Computed values

Crystal & Space group & System & Theory & Remark & Result \\
\hline
Rh$_{7}$Yb$_{4}$Ge$_{6}$ & Im$\bar{3}$m & - & r²SCAN & 4f moments left out & density of states within about 0.4 eV of the Fermi level 0.371 states/eV per atom; largest spin moment on one atom 0.000 μB \\
GaInP$_{2}$ & P1 & Fe-on-Ga substitution (FeGa) (site 1 of 2), 1-in-8 replacement & SevenNet-0+D3(BJ) (machine-learned potential) & - & substitution energy 0.7 eV \\
LaO2 & Immm & - & HSE12+SOC & - & computed band gap 5.0 eV \\
Al$_{3}$Ni$_{4}$Hf & R$\bar{3}$m & Si-on-Al substitution (SiAl) (8-fold site), 1-in-12 replacement & PBEsol & - & density of states within about 0.4 eV of the Fermi level 0.540 states/eV per atom \\
SnMnCuSe$_{4}$ & Imma & neutral vacant Cu site (VCu), 28-atom simulation cell & GAM & - & density of states within about 0.4 eV of the Fermi level 0.320 states/eV per atom; spin polarisation near the Fermi level 36.74 %; net spin moment of the cell 13.79 μB; largest spin moment on one atom 3.759 μB \\
SnPd$_{2}$ & P$\bar{6}$2m & - & rev-vdW-DF2 & - & density of states within about 0.4 eV of the Fermi level 0.313 states/eV per atom \\
HgCdSe$_{2}$ (0 1 0) & Cm & thickness t = 10.8 Å & HISS & - & computed smallest direct gap 1.773 eV \\
Pd4Au & Immm & - & PBEsol & - & bulk modulus 198 GPa \\